AlRu2Ta3 in P4/mmm / OFR2 (remark: doubtful: it includes the strain energy of another functional's geometry) / energy of formation: -0.25 eV per atom
Al5Pd6 in Immm / DFT (PBEsol) / energy of formation: -0.82 eV per atom
CaGe2P2 in R-3m / HSE06 hybrid DFT (remark: doubtful: it includes the strain energy of another functional's geometry) / energy of formation: -0.43 eV per atom
SrGaAlS4 in P4/nbm / TM (remark: doubtful: it includes the strain energy of another functional's geometry) / energy of formation: -1.41 eV per atom
In7As3Sb4 in R3m / r2SCAN+rVV10 / energy of formation: -0.24 eV per atom
RuTiSi in P-62m / SCAN (remark: doubtful: it includes the strain energy of another functional's geometry) / energy of formation: -0.92 eV per atom
SnSTe in Pmc2_1 / r2SCAN+D3(BJ) / energy of formation: -0.32 eV per atom
NbTiHf5N7 in R3m / r2SCAN-L (remark: doubtful: it includes the strain energy of another functional's geometry) / energy of formation: -1.76 eV per atom